formula	space group	case	theory	remark	result
ZB InP	-	H(i) center, net spin 1 μB at charge 0 and 0 μB at charge -1, in a metastable form at charge 0	DD-r2SCAN	one charge is never the lowest (negative U)	ΔQ in the one-dimensional configuration coordinate diagram (0/-1) 5.35 amu^½ Å; largest atom displacement on changing charge state, 0/-1 0.39 Å
gas-phase dissociative electron attachment e⁻ + PH(OMe) → P(OMe)⁻ + H	-	-	CCSD(T)//ωB97X-D3(BJ)	not checked against measurements	0 K thermochemical limit for the reaction 2.44 eV
a free-standing (10-10) film of 6 cation layers cut from wurtzite (P63mc) GaN	-	2×1 cell, with 1 NH3 taken up on each face per 33 Å² cell	r2SCAN on r2SCAN+rVV10 geometries	not checked against measurements	surface energy σ (mean of both faces, relative to the crystal and free NH3 at 0 K) 0.9 J/m^2; ΔE vs. bulk WZ (P63mc) + free NH3 at 0 K 150.7 meV per cation; total-energy change on adsorption per NH3 added to the pristine slab (negative if stabilizing) -2.061 eV
Ta4N5	#87	Cu(i) diffusion	r²SCAN	-	Bader charge of Cu in the lowest-energy configuration 0.71 e; magnetic moment of Cu in the lowest-energy state 0.0 Bohr magnetons; defect-induced volume change upon relaxation, lowest-energy state 4.8 Å³; d_min(Cu-N) in the lowest-energy configuration 2.12 Å